DFT results

When L-SbOF (Pnma) is calculated with r²SCAN+rVV10 and r²SCAN, the position of the strongest infrared absorption band is 288 1/cm, the band strength A of the most intense IR absorption is 641 km/mol, the total IR intensity is 2106 km/mol and the maximum polar-mode LO frequency ωLO is 664 1/cm.

When KPrS2 (R-3m) is calculated with r²SCAN+rVV10 (remark: without LO-TO splitting), the top zone-centre optical mode is 259 1/cm.

When CoAs2 (P2_1/c) is calculated with DFT (r2SCAN) (remark: By 300 K the gap moves by over half of itself, which is too much for a theory of second order), the Fröhlich effective mass for holes is 0.49 m₀ and the electron Fröhlich mass is 1.1 m₀.

When Sc4TiN5 (I4/mmm) is calculated with DFT (r2SCAN), the energy of the highest-frequency phonon mode is 84 meV.

When kesterite-type Cu2ZnSnS4 is calculated with DFT (r2SCAN), the highest longitudinal piezoelectric constant e is 0.21 C/m², the maximum longitudinal piezoelectric strain coefficient is 2.4 pC/N, the max. piezo charge constant d (shear mode) is 5.0 pC/N, the absolute value of the hydrostatic piezoelectric charge coefficient is 0.0 pC/N, the max. longitudinal piezo voltage constant g is 23.1 mV m/N and the largest squared electromechanical coupling coefficient for thickness vibration is 0.3 %.

When electron transport in Sr2PdF6 (Cmce) is calculated with r²SCAN + SOC (remark: The electrons are so heavy that they may hop rather than move in bands, which the calculation assumes), the peak τ-scaled power factor σS²/τ at 300 K is 2.7 ×10¹⁰ W/(m K² s), the peak τ-scaled power factor σS²/τ at 600 K is 1.5 ×10¹⁰ W/(m K² s) and the peak τ-scaled power factor σS²/τ at 900 K is 1.0 ×10¹⁰ W/(m K² s).

When electron transport in ordered CuIn0.5Ga0.5Te2 (I-4) is calculated with HSE06 + SOC, the thermopower at 300 K for a doping level of 1e+18 cm⁻³ is -203 uV/K, the thermopower at 300 K for a doping level of 1e+19 cm⁻³ is -91 uV/K and the thermopower at 300 K for a doping level of 1e+20 cm⁻³ is -74 uV/K.

We ran DFT (r2SCAN) on Ca2B2O5 (P212121) and found that its position of the strongest Raman peak is 824 1/cm, its Raman peak area percent (strongest line) is 17, its scattering efficiency of the strongest Raman line is 13 ×10⁻⁹ per cm per sr, its Raman scattering efficiency dS/dΩ summed over all modes is 75 ×10⁻⁹ per cm per sr and its average electronic dielectric constant is 2.77.